Simulation summary

Ni₃Pt₄Al [I4/mmm] by DFT-PBEsol → a-axis resistivity at room temperature 14 μΩ-cm, ρ (I ∥ c) at room temperature 30 μΩ-cm
scheelite-type HfSiO₄, at 300 K by DFT-r2SCAN → cutoff frequency for 50% of the phonon heat transport in 100 nm grains 105 cm⁻¹, cutoff frequency for 90% of the phonon heat transport in 100 nm grains 417 cm⁻¹